Pd2HfMg (space group Cmmm, orthorhombic) by SevenNet-l3i5 (machine-learned potential) => volume 18.2 Å³ per atom
AlCuPdRh (space group F-43m, cubic), ε_biax = +3% in the (111) plane by vdW-DF-cx => density of states within about 0.2 eV of the Fermi level 0.277 states/eV per atom, mean Fermi velocity 6.286 10⁵ m/s, energy relative to the unstrained cell 26.06 meV/atom, mean in-plane stress, positive in tension 10.08 GPa